DFT results

Rb2KNa3F6 (C2) by HSE06 hybrid DFT (remark: doubtful: the cell and its end members may not have kept one structure) -> enthalpy of mixing ΔH$_{mix}$ from the Immm end members RbNa$_{2}$F$_{3}$ and RbK$_{2}$F$_{3}$ 15.91 meV/atom